Computed values

formula; space group; method; 400–700 nm absorption cross section per volume of a sphere in water in the small-particle limit [μm²/μm³]; 700–1350 nm absorption cross section per volume of a sphere in water in the small-particle limit [μm²/μm³]
tetragonal Ga3 Ir2 Pd1; P4/mmm; r²SCAN; 18; 6.5
La4Rh2Pd; I-42d; r²SCAN; 14; 5.0
tetragonal Au1 Sn5 Te4; I4/mmm; r²SCAN+rVV10; 11; 2.5
cubic Nb1 Ti1 Zr2; Fm-3m; r²SCAN; 16; 5.9
orthorhombic Ca5 Ga6 Y1; Immm; r²SCAN; 19; 6.5
tetragonal Cu2 Ni1 Si1; P4/mmm; r²SCAN; 21; 7.0
tetragonal B1 La1 N1 Ru1; P4/nmm; r²SCAN; 25; 5.0
tetragonal Fe1 Mo2 Pt1; P4/mmm; r²SCAN; 8.2; 3.0
orthorhombic In1 Pd1 Zn2; Cmcm; r²SCAN; 15; 3.2
orthorhombic Nb2 Si6 W1; C222; r²SCAN; 6.5; 2.6
rhombohedral Os3 Si2 V2; R3m; r²SCAN; 5.9; 1.4
Ti2Rh3Pt3; Pmmm; r²SCAN; 6.2; 2.4
triclinic Mo6 Nb2 Ti1; P-1; r²SCAN; 11; 3.4
V3InSb5; P6/mmm; r²SCAN+rVV10; 12; 4.8
hexagonal La1 Ni1 Sb1; P63/mmc; r²SCAN; 16; 5.6
orthorhombic Hf4 O1; Cmce; r²SCAN; 13; 4.8